First-principles data

r2SCAN meta-GGA gives the Co2GaGe(100) surface in No. 4 an adsorption energy of whole H2 in r2SCAN of -0.54 eV.
r2SCAN meta-GGA predicts that the Ba3Pb2O3(001) surface in No. 139 has an adsorption energy of whole H2 in r2SCAN of -0.09 eV.
r2SCAN meta-GGA gives the Hf2Ge3Si(102) surface in No. 38 an adsorption energy of whole H2 in r2SCAN of -0.08 eV.
r2SCAN meta-GGA gives the La6SnTe7(100) surface in No. 4 an adsorption energy of whole H2 in r2SCAN of -0.17 eV.
r2SCAN meta-GGA predicts that the La3AlO(100) surface in No. 221 has an adsorption energy of whole H2 in r2SCAN of -0.21 eV.
r2SCAN meta-GGA predicts that the (100) surface of Sr3SiO5 in P4/ncc has an adsorption energy of whole H2 in r2SCAN of -0.15 eV.
r2SCAN meta-GGA predicts that the Rh7CuGe8(021) surface in No. 8 has an adsorption energy of whole H2 in r2SCAN of -0.15 eV.
r2SCAN meta-GGA predicts that the AcSi(010) surface in No. 63 has an adsorption energy of whole H2 in r2SCAN of -0.11 eV.
r2SCAN meta-GGA predicts that the Y3ScO6(111) surface in No. 206 has an adsorption energy of whole H2 in r2SCAN of -0.12 eV.
r2SCAN meta-GGA gives the Dy2Mg2NiCuBi4(01-18) surface in No. 160 an adsorption energy of whole H2 in r2SCAN of -0.62 eV.
r2SCAN meta-GGA predicts that the (011) surface of Rh4GaGeAs2 in Pm has an adsorption energy of whole H2 in r2SCAN of -0.18 eV.
r2SCAN meta-GGA predicts that the MgTiV4O9(01-12) surface in No. 147 has an adsorption energy of whole H2 in r2SCAN of -0.27 eV.